First-principles data

Zr3GeO8 (I-42m)
functional: HSE06, on the structure from r2SCANh, of the electrons alone, at long wavelengths
n (HSE06): 2.118
birefringence Δn calculated with HSE06: 0.073

breyite (CaSiO3) (P-1)
functional: HSE06, on the structure from r2SCAN, of the electrons alone, at long wavelengths
n (HSE06): 1.649
birefringence Δn calculated with HSE06: 0.031
measured: refractive index 1.63 (wollastonite, triclinic, at 589 nm, mean index), size of the birefringence 0.014 (wollastonite, triclinic, at 589 nm, natural mineral)